Computed values

Crystal, Case, Functional, Remark, "Length of the N atom's shortest bond, to Si [Å]"
N on O's site in a stack of amorphous SiO2 between Ru(0001) electrodes with 1.1 more O per nm², "6.9 Å from the electrode's outer plane at interface 1, in the amorphous SiO2, at a site bonded to 2 Si, 10.5×10¹³ per cm²", r2SCAN meta-GGA, one site in one model, 1.63